Simulation summary

crystal, case, method, remark, equilibrium trap charge state with the Fermi level at Ev of Si0.75Ge0.25 [e], stable defect charge state at EF = EC of Si0.75Ge0.25 [e]
"interstitial H near the SiO2/Si0.75Ge0.25(001) interface, with Si0.75Ge0.25 strained to match Si", "1.0 Å into the Si0.75Ge0.25 from interface 2, bonded to 1 O at charge +1, bonded to 1 Si at charge -1", HISS, one site in one model; shallow levels aren't counted; its depth differs with its charge, 1, -1
N on Si's site near the interface of pseudomorphic Si0.75Ge0.25 on Si(001), 3.7 Å from interface 1 on the Si side, HISS, one site in one model; shallow levels aren't counted, 1, -1
Si dangling bond (backed by two Ge and one O) with added S near the interface of HfO2/SiO2 on Si0.75Ge0.25(001) strained to Si, "Si0.75Ge0.25 side of interface 4, the lower (001) face of Si0.75Ge0.25 against SiO2, 0.4 Å in", HISS, one site in one model; shallow levels aren't counted; a lower structure may be missing, 0.00, -1